Q: What does DFT-PBEsol give for Ti2ZnSn [Pmmm]?
A: The computed band gap is 0.00 eV.

Q: What does DFT-PBE give for the (0001) phenacite-type germanium nitride surface (7.8 Å film)?
A: The computed band gap is 0.63 eV.

Task: estimate the HSEsol result for a neutral missing magnesium atom (v_Mg) (site 2 of 2) in ordered Mg0.75Zn0.25O [R-3m] (32-atom cell).
Answer: computed largest spacing between adjacent energy levels near the Fermi level 4.199 eV, computed occupied-unoccupied gap 0.000 eV, net spin magnetisation per cell 1.992 μB and highest spin moment of any atom 0.262 μB

Task: estimate the DFT-PBE result for AlScO3 [C2/m].
Answer: density ρ 3.733 g/cm³, mean nearest-neighbor separation 1.928 Å, unit cell dimension a 11.04 Å, b 3.023 Å, unit-cell parameter c 6.636 Å and conventional-cell β 105.4 deg
Experimentally, AlScO3 (perovskite, Pnma) has a density of 4.28 g/cm³.

Task: estimate the PBE+D3(BJ) result for the (110) surface of strontium hexaboride (SrB6) [Pm-3m] (14.8 Å film) (remark: doubtful: it includes the strain energy of another functional's geometry).
Answer: specific surface energy 3.22 J m⁻²

Task: estimate the DFT-PBE result for the (100) surface of vanadium dioxide(R) (6.8 Å film).
Answer: magnetic moment per atom 0.33 μB per atom

Q: What does DFT-r2SCAN give for BaZrAl4Ge4 [P2/m] (remark: doubtful: it includes the strain energy of another functional's geometry)?
A: The formation energy from the elements is -0.27 eV/atom.

Task: estimate the DFT-r2SCAN result for a silicon atom occupying a germanium lattice site (Si_Ge) in LaCu2Ge2 [I4/mmm] (25% Si).
Answer: unit cell dimension a 4.206 Å, unit-cell parameter c 10.07 Å, average distance from the dopant site to its 5 nearest neighbors 2.397 Å and volume change per atom -1.482 %

Q: What does PET-OMat-S (machine-learned potential) give for the (010) TaWMo3 surface [Cm] (8.9 Å film)?
A: The specific surface energy is 2.87 J m⁻².

Q: What does PET-OMat-S (machine-learned potential) give for the (100) Ag2NiSn surface [P4/nmm] (6.3 Å film)?
A: The specific surface energy is 0.85 J m⁻².

Task: estimate the WC result for Ta2NbMoC3 [Pm].
Answer: computed band gap 0.00 eV

Task: estimate the DFT-PBE result for the (110) ZrSnS4 surface [Imma] (10.2 Å film).
Answer: E_vac − E_VBM 6.19 eV